First-principles data

At the HISS level, gallium-site lead in β-gallium oxide [No. 12] (Ga site type: 6 × O at mean 2.00 Å, spin polarization 1 μB at q = 0 and 0 μB at q = -1) (remark: one charge is never the lowest (negative U); the host also self-traps holes; such values missed their lab check) shows a vertical emission energy if radiative (hole capture at charge -1) of 2.72 eV and a vertical photoionization energy (hole release from charge 0) of 5.17 eV. At the HSE06 level, titanium-site zinc in anatase titanium dioxide [No. 141] (net magnetization 1 μB (q = -1), 0 μB (q = -2)) (remark: one charge is never the lowest (negative U); such energies were too low in their lab check) shows a vertical emission energy if radiative (electron capture at charge -1) of 1.08 eV. According to r2SCAN, hafnium-site lanthanum in ferroelectric orthorhombic hafnium oxide (net magnetization 1 μB (q = 0), 0 μB (q = -1)) (remark: the same atoms are lower as another defect; such energies were too low in their lab check) has a vertical emission energy if radiative (electron capture at charge 0) of 3.65 eV and a vertical photoionization energy (hole release from charge 0) of 1.29 eV. According to r2SCAN, silicon-site zirconium complexed with a missing oxygen atom in alpha-quartz silica [No. 154] (total spin moment of 0 μB in the +2 charge state and 1 μB in the +1 charge state, with a metastable structure in the +2 charge state) (remark: one charge is never the lowest (negative U); such energies were too low in their lab check) has a vertical emission energy if radiative (electron capture at charge +2) of 2.70 eV and a vertical photoionization energy (hole release from charge +2) of 3.90 eV.